Calculated properties

NbO₂I (space group Pnma, No. 62) was studied in r2SCAN+D4, where its maximum over directions of the lattice thermal conductivity (LTC) at room temperature using r²SCAN with a dispersion correction equals 11.8 W/(m·K).
Within DFT-HSE06, hafnium vanadium oxide (HfV₂O₆) (space group Pbcn, No. 60) is found to have a calculated bandgap energy of 2.2 eV.
RuAsP (space group P2/m) (bands: hse06, direction: fastest, kelvin: 300, field: 100, length: 50, screening: 0.0055) was studied in ensemble Monte Carlo (on r2SCAN's valleys corrected by HSE06, with an input set by hand) (remark: with an input chosen by hand), where its maximum of the electron velocity–field curve equals 0.83 10⁷ cm/s, its field strength at which the electron drift velocity rises to 90% of its maximum equals 28 kV/cm, its electron drift velocity reduction from E_peak to 2E_peak equals 8 %, its drift velocity of electrons in an electric field of 100 kV/cm equals 0.77 10⁷ cm/s, its average electron energy at 100 kV/cm equals 0.250 eV and its average electron velocity over the first 50 nm at 100 kV/cm equals 1.09 10⁷ cm/s.
Within Boltzmann equation in r2SCAN, magnesium beryllium telluride (MgBe₂Te₃) (space group Cmc2₁, No. 36) (temperature: 300) is found to have a mean κ_lat at room temperature obtained by solving the phonon Boltzmann equation with r2SCAN force constants of 16.97 W/(m·K), a worst-direction phonon thermal conductivity kph at room temperature (Boltzmann transport, r2SCAN) of 15.45 W/(m·K), a κph anisotropy ratio (max/min, 300 K, r2SCAN-BTE) of 1.19, a r2SCAN average phonon linewidth-to-frequency ratio at room temperature of 0.5 % and an off-diagonal share of κ_lat at room temperature with the r2SCAN meta-GGA of 0.46 %.
IrAl₅ intermetallic (space group I4/mcm, No. 140) was studied in DFT-r2SCAN, where its shear modulus G equals 57 GPa and its E equals 147 GPa.
Within DFT-r2SCAN, orthorhombic RuB₂ is found to have a magnetic moment of 0.0 μB per atom.
Within AMSET (on HSE06's bands), barium cerium silver sulfide (Ba₂CeAg₂S₅) (space group C2/m, No. 12) is found to have a μn (photodiode) of 0.7 cm²/(V s) and a hole drift mobility in the photodiode of 16.0 cm²/(V s).
Within r2SCAN+rVV10, Th₂Hg intermetallic (space group I4/mcm, No. 140) is found to have a heat of formation of -0.2 eV/atom.
Within r2SCAN's bands fitted to HSE06's (with spin-orbit coupling), chalcopyrite ZnSiAs₂ is found to have a bandgap of the input band structure (HSE06 with SOC) of 1.70 eV.
copper vanadium oxide (CuV₂O₆) (space group P1̄, No. 2) was studied in r2SCAN+U, with HSE06's ε∞, where its highest zone-centre vibrational frequency including the LO shift equals 1018 cm^-1 and its static birefringence Δn(0) equals 1.286.
A (0 1 0) slab of barium oxide (BaO₃) (space group Aea2, No. 41) was studied in r2SCAN+rVV10, where its surface energy per unit area equals 0.5 J m⁻².
Within r2SCAN+DMFT at 600 K with no U on the anions, ScTi4N4 (space group I4/m) (double counting: following, bands: r2scan, kelvin: 600, wavelength: 5000) is found to have an Eg from paramagnetic DMFT optics of 0.0 eV, a reflectivity at 5000 nm (DMFT) of 88 %, a DMFT absorption coefficient at 5000 nm of 33.6 per μm, a DMFT optical spectral weight below 0.5 eV relative to band theory of 96 %, a DMFT solar absorptance of a flat surface of 37.9 % and a visible light transmittance of a 10 nm metal film (DMFT) of 34 %.
Within Boltzmann equation in PET-MAD, on a structure that the potential relaxed and DFT didn't, ZrTe4 (space group P21/m) (temperature: 300, grain: 50) is found to have a Tr(κL)/3 at room temperature (BTE, ML interatomic potential) of 1.47 W/(m·K), a κph at room temperature along the most thermally conductive direction, from the BTE using a machine learning potential (MLP) of 3.33 W/(m·K), a κL along the lowest-κ direction at room temperature (MLIP, BTE) of 0.16 W/(m·K), a κph anisotropy ratio (max/min, 300 K, MLFF + BTE) of 20.28, an orientation-averaged phonon thermal conductivity at room temperature excluding phonon-isotope scattering (BTE with MLIP force constants) of 1.48 W/(m·K) and a MLIP-predicted mean relative line width of the phonon modes at room temperature from the Peierls-Boltzmann equation of 2.90 %.
CuIn₂PS₂ (space group I4̄m2, No. 119) was studied in r2SCAN with independent particles and HSE06's gap, where its polarization-dependent absorption edge shift equals 0.07 eV, its high-frequency dielectric constant ε∞ in the independent-particle approximation equals 8.44, its theoretical maximum solar cell efficiency for a film 500 nm thick equals 29.2 % and its absorption coefficient at 589 nm equals 7.60 per μm.
A (1 1 0) slab of dysprosium iron cobalt carbide (Dy₂Fe₁₅Co₂C) (space group C2/m, No. 12) was studied in DFT-r2SCAN, where its surface energy per unit area equals 2.2 J m⁻².
Within G0W0@r2SCAN, with spin-orbit coupling where it matters, averaged at 300 K, over all directions, half-Heusler ZrNiSn is found to have a direction-averaged hole mass from G0W0 of 1.095 m_0.
Within DFT-PBEsol, a (1 1 1) slab of lanthanum zinc titanium oxide (La₂ZnTiO₆) (space group P2₁/c, No. 14) is found to have a surface energy per unit area of 1.0 J m⁻².
Within DFT-r2SCAN, thallium copper tantalum sulfide (Tl₃Cu₃Ta₂S₈) (space group C2, No. 5) is found to have a r2SCAN high-frequency relative permittivity of 6.43.
rock salt MgS (space group Fm3̄m, No. 225) was studied in r2SCAN+rVV10, where its lattice contribution to the thermal conductivity along a at room temperature (Boltzmann transport, r2SCAN functional) equals 19.05 W/(m·K), its lattice thermal conductivity along the b axis at room temperature (BTE, r2SCAN) equals 19.05 W/(m·K), its lattice thermal conductivity along the c axis at room temperature (BTE, r2SCAN) equals 19.05 W/(m·K), its Λ at κ_cum/κL = 0.5 (r2SCAN phonon BTE, 300 K) equals 20.6 nm, its κL (avg., isotopically pure, 300 K, r2SCAN-BTE) equals 20.18 W/(m·K) and its four-phonon scattering fraction for heat-carrying modes at room temperature from the Boltzmann transport equation with r2SCAN equals 20.3 %.
Within DFT-r2SCAN, ReRu intermetallic (space group P6̄m2, No. 187) is found to have a magnetic moment of 0.0 μB per atom.
Within DFT-r2SCAN, Sr₃ZnIn intermetallic (space group P2₁/m, No. 11) is found to have a bulk modulus B0 of 20 GPa.
Within r2SCANh, Zr₃SiO₈ (space group I4̄2m, No. 121) is found to have a heat of formation of -3.6 eV/atom.
Within DFT-r2SCAN, Sc3Zr3N4 (space group C2/m) is found to have a shear modulus G of 86 GPa and an E of 220 GPa.
SrAlGeF (space group P3m1) (temperature: 300, mass of: F, mass: 1.0) was studied in Boltzmann equation in r2SCAN, with F's mass set to 1, where its coherence fraction κC/(κP + κC) at room temperature from r2SCAN BTE calculations with one element's mass modified equals 1.17 %, its four-phonon contribution to the total scattering rate of heat-carrying phonons at room temperature with one element's mass modified (BTE, r2SCAN) equals 11.6 %, its mean free path above which phonons carry half of the heat at room temperature (Boltzmann transport equation, r²SCAN, altered mass for one element) equals 26.8 nm, its r2SCAN phonon thermal conductivity in the a direction at room temperature from Boltzmann transport theory with one element's mass artificially altered equals 6.53 W/(m·K), its κL along b at room temperature (r2SCAN, phonon BTE, modified mass for one element) equals 6.53 W/(m·K) and its lattice thermal conductivity along the c axis at room temperature (BTE, r2SCAN, one element's mass modified) equals 4.74 W/(m·K).